DFT results

tetragonal CuMo2Al3 (P4/mmm, No. 123), -1% isotropic strain within the (001) plane by hybrid DFT (HSE06) => electronic density of states near the Fermi level (within about 0.2 eV) 0.382 states/eV per atom, energy relative to the unstrained structure 2.750 meV per atom, mean biaxial stress (tension positive) -3.020 GPa
tetragonal CoMn2Si (I4/mmm, No. 139) by DFT-PBEsol (remark: doubtful) => electronic density of states near the Fermi level (within about 0.2 eV) 0.578 states/eV per atom, spin polarisation in the vicinity of the Fermi level 97.75 %, maximum site-projected spin moment 2.647 Bohr magnetons, E_MCA (positive: easy axis, negative: easy plane) -0.028 meV per atom, magnetocrystalline anisotropy energy per unit volume (positive values favor an easy axis) -0.410 MJ/m³, orbital magnetic moment μL of the most magnetic species 0.014 Bohr magnetons
rhombohedral Bi2Sn2Ca (R-3m, No. 166), -2% isotropic strain within the (10-10) plane by DFT (r2SCAN) => electronic density of states near the Fermi level (within about 0.2 eV) 0.069 states/eV per atom, energy relative to the unstrained structure 5.649 meV per atom, mean biaxial stress (tension positive) -1.450 GPa
tetragonal In4ZnPd (P4/mmm, No. 123) by vdW-DF3-opt2 => electronic density of states near the Fermi level (within about 0.2 eV) 0.373 states/eV per atom
TiVMo2O6 (R3), +1% uniaxial strain along [0001] by DFT-PBEsol (remark: doubtful) => electronic density of states near the Fermi level (within about 0.2 eV) 0.532 states/eV per atom, spin polarisation in the vicinity of the Fermi level -38.94 %, maximum site-projected spin moment 0.972 Bohr magnetons, energy relative to the unstrained structure 0.855 meV per atom, stress along the uniaxial loading direction (positive for tension) 2.407 GPa
tetragonal AgIr4Ta3 (P4/mmm, No. 123) by DFT (r2SCAN) => electronic density of states near the Fermi level (within about 0.2 eV) 0.737 states/eV per atom
HfPdMnGa (F-43m) by hybrid DFT (HSE06) => electronic density of states near the Fermi level (within about 0.2 eV) 0.050 states/eV per atom, polycrystalline shear modulus in the Voigt-Reuss-Hill approximation 94.16 GPa, VRH Young's modulus 238.7 GPa, elastic constant C11 270.6 GPa, elastic constant C12 121.2 GPa, elastic constant C44 109.9 GPa
face-centered cubic palladium by LAK => electronic density of states near the Fermi level (within about 0.2 eV) 2.336 states/eV per atom, average Fermi velocity 2.623 10⁵ m/s, total energy with respect to the body-centered cubic phase -30.39 meV per atom
Sr4CuAg3Zn2 (Cm), +2% biaxial strain in the (001) plane by DFT (r2SCAN) => electronic density of states near the Fermi level (within about 0.2 eV) 0.481 states/eV per atom, energy relative to the unstrained structure 4.733 meV per atom, mean biaxial stress (tension positive) 1.304 GPa
tetragonal Ag4Pd4Mg (I4/mmm, No. 139) by mTASK => electronic density of states near the Fermi level (within about 0.2 eV) 0.282 states/eV per atom
monoclinic In3Te4 (C2/m, No. 12) by BEEF-vdW => electronic density of states near the Fermi level (within about 0.2 eV) 0.295 states/eV per atom
monoclinic Pd2Co3V (C2/m, No. 12) by N12 (remark: doubtful) => electronic density of states near the Fermi level (within about 0.2 eV) 1.181 states/eV per atom, spin polarisation in the vicinity of the Fermi level -50.02 %, maximum site-projected spin moment 1.189 Bohr magnetons